- trigonal F6 Fe1 Ga1 Rb1 (P312, No. 149): r²SCAN magnetization M 0.4 μB per atom
- monoclinic Al5 Cu4 Ru1 (C2/m, No. 12): MACE-MPA-0 (machine-learned potential) Voigt–Reuss–Hill shear modulus 64.84 GPa, Hill-averaged Young's modulus 165.3 GPa, Poisson's ratio (Voigt–Reuss–Hill average) 0.274, polycrystalline P-wave velocity 6.050 km s⁻¹, aggregate shear-wave velocity V_S 3.374 km s⁻¹, Debye temperature from elastic constants 460.9 K
- monoclinic ordered Mg2SI1.5Br0.5 (Cm, No. 8), using the Mg4Se2I3Br cell parameters: HISS calculated min. direct gap 3.960 eV, m_h* (harmonic average over directions) 0.575 m_e
- trigonal Al2 As1 B2 P3 (P3m1, No. 156): HSE elastic stiffness c33 309.4 GPa, elastic stiffness c44 48.65 GPa, Poisson's ratio (Voigt–Reuss–Hill average) 0.235, estimated Vickers hardness (empirical correlation) 10.52 GPa, polycrystalline P-wave velocity 8.062 km s⁻¹, aggregate shear-wave velocity V_S 4.746 km s⁻¹
- monoclinic Ag1 Cu1 Ga2 W4 (Pm, No. 6), biaxially strained by +3% in the (001) plane, cell otherwise fixed: HSEsol calculated VBM–CBM gap 0.0 eV
- monoclinic O1 Sc1 Si1 (C2/m, No. 12), using the LaSiO cell parameters: GGA-PBEsol DOS near E_F (about ±0.2 eV) 0.288 states/eV per atom
- AsS2 (C2/m), +1% uniaxial strain along [010]: r2SCAN+D3(BJ) calculated min. direct gap 1.644 eV
- triclinic Al1 Ga1 Mg1 S1 Se2 Te1 (P1, No. 1): HSE conduction-band effective mass 0.24 m_e
- orthorhombic ordered HfSTe0.5Se0.5 (Imm2, No. 44): GGA-PBEsol calculated VBM–CBM gap 0.0 eV
- tetragonal Al4 Co1 Ni1 Ru2 (P4mm, No. 99): GGA-PBEsol volume per atom 12 Å^3/atom
- SiAsS3 (C2/m): B3PW91 absorption edge at α = 10 μm⁻¹ 3.214 eV, optical reflectance for 589 nm light 25.50 %, optical constant n at 589 nm 3.040, k (589 nm) 0.000, optical constant n at 193 nm 1.378, k (193 nm) 1.756
- monoclinic ordered MgGeSe1.5Te1.5 (Cm, No. 8), +2% (001) biaxial strain: r2SCAN+rVV10 (remark: doubtful: the cell's symmetry or starting geometry may have kept it from a lower structure) E_strained − E_unstrained 3.938 meV/atom, average in-plane stress (σ_xx + σ_yy)/2 (tensile > 0) -0.513 GPa
- tetragonal Hf1 Pt1 S4 (I41md, No. 109): r²SCAN calculated VBM–CBM gap 0.0 eV
- orthorhombic Ag2 Li1 Se4 Ta1 (P222, No. 16): r²SCAN volumetric mass density 5.690 g/cm^3, average nearest-neighbor distance ⟨d_NN⟩ 2.527 Å
- cubic Li1 Nb1 Os1 Sn1 (F-43m, No. 216): optB88-vdW conduction-band effective mass 0.37 m_e
- Nb4GaC2 (R-3m): r2SCAN+rVV10 volume per atom 14 Å^3/atom